Compound	Space group	Case	Theory	Remark	E − E(FM start) [meV per Co atom]
double perovskite La$_{2}$CoPtO$_{6}$	-	spin polarisation off	DFT (r2SCAN)	doubtful: it includes the strain energy of another functional's geometry	902.0
NbCo$_{4}$B$_{2}$	Cmmm	spin polarisation off	DFT (r2SCAN)	doubtful: it includes the strain energy of another functional's geometry	120.3
ScCo$_{2}$	Fd$\bar{3}$m	spin polarisation off	DFT (r2SCAN)	doubtful: it includes the strain energy of another functional's geometry	197.1
Co$_{4}$Au	I4/m	spin polarisation off	HISS	doubtful: it includes the strain energy of another functional's geometry	1762
BaCoBi$_{2}$	Cmcm	spin polarisation off	N12	doubtful: it includes the strain energy of another functional's geometry	-45.69
Co$_{6}$Ga$_{5}$Ge	Cmmm	AFM, alternating (001) planes	DFT (r2SCAN)	doubtful: it includes the strain energy of another functional's geometry	-13.27
Co$_{8}$Al	I4/mmm	spin polarisation off	DFT-PBEsol	doubtful	130.2
Y$_{2}$Co$_{4}$Si$_{3}$P	P4mm	AFM, alternating (101) planes	hybrid DFT (HSE06)	doubtful: it includes the strain energy of another functional's geometry	67.34
Co$_{4}$Pd	R$\bar{3}$m	spin polarisation off	DFT (r2SCAN)	doubtful: it includes the strain energy of another functional's geometry	585.3
PbCoS$_{2}$	P4/nmm	AFM, alternating (100) planes	AM05	doubtful: it includes the strain energy of another functional's geometry	-0.20
TaCo$_{4}$Au	F$\bar{4}$3m	AFM, alternating (001) planes	hybrid DFT (HSE06)	doubtful: it includes the strain energy of another functional's geometry	291.6
Nb$_{2}$Co$_{3}$Zn$_{2}$	R$\bar{3}$m	spin polarisation off	DFT (LDA)	doubtful: it includes the strain energy of another functional's geometry	2.00
CsCl-type cobalt monosilicide	Pm$\bar{3}$m	spin polarisation off	WC	doubtful: it includes the strain energy of another functional's geometry	11.89
Co$_{2}$AgAl$_{4}$	R$\bar{3}$m	AFM, alternating (11$\bar{2}$0) planes	WC	doubtful: it includes the strain energy of another functional's geometry	14.23
CoAg$_{4}$Al$_{3}$	R3m	AFM, alternating (0001) planes	N12	doubtful: it includes the strain energy of another functional's geometry	11.54
ScHfCoZn	P4mm	AFM, alternating (110) planes	DFT (r2SCAN)	doubtful: it includes the strain energy of another functional's geometry	130.8
TaCo$_{8}$	I4/mmm	spin polarisation off	hybrid DFT (HSE06)	doubtful: it includes the strain energy of another functional's geometry	907.4
Co$_{3}$Pd$_{2}$	R$\bar{3}$m	spin polarisation off	SOGGA11	doubtful: it includes the strain energy of another functional's geometry	314.6
Co$_{4}$Au$_{5}$	I4/mmm	AFM, alternating (001) planes	DFT (r2SCAN)	doubtful: it includes the strain energy of another functional's geometry	254.3
Co4Ga	I4/m	spins alternating (001) planes	hybrid DFT (HSE06)	doubtful: it includes the strain energy of another functional's geometry	353.1
BaCoC2O6	R-3m	spins alternating (10-10) planes	r2SCAN+rVV10	doubtful: it includes the strain energy of another functional's geometry	-374.6
Co$_{6}$N	P$\bar{3}$1m	AFM, alternating (0001) planes	DFT (r2SCAN)	doubtful: it includes the strain energy of another functional's geometry	261.9
CoB$_{4}$O$_{7}$ (cobalt tetraborate)	Cmcm	AFM, alternating (001) planes	MS-B86bl	doubtful: it includes the strain energy of another functional's geometry	-3.64
CoSeS	Pmn2$_{1}$	AFM, alternating (110) planes	DFT (r2SCAN)	doubtful: it includes the strain energy of another functional's geometry	75.08
CoZr$_{4}$N$_{5}$	I4/m	AFM, alternating (001) planes	DFT (r2SCAN)	doubtful	33.66
CdCoF5	Immm	spins alternating (001) planes	DFT (LDA)	doubtful: it includes the strain energy of another functional's geometry	-14.61
CoPtBr6	C2/m	spins alternating (001) planes	hybrid DFT (HSE06)	doubtful: it includes the strain energy of another functional's geometry	-0.72
Co$_{5}$Pd$_{3}$	R3m	spin polarisation off	DFT (LDA)	doubtful: it includes the strain energy of another functional's geometry	187.3
Co8BC3	C2/m	spins alternating (010) planes	hybrid DFT (HSE06)	doubtful: it includes the strain energy of another functional's geometry	1.53
Hf$_{2}$CoIn	P4/mmm	spin polarisation off	hybrid DFT (HSE06)	doubtful: it includes the strain energy of another functional's geometry	854.3
KCoBr3	P63/mmc	no spin	PBEsol+SOC	doubtful: it includes the strain energy of another functional's geometry	334.0
CoPt$_{7}$	Fm$\bar{3}$m	AFM, alternating (001) planes	DFT-PBEsol	doubtful	97.46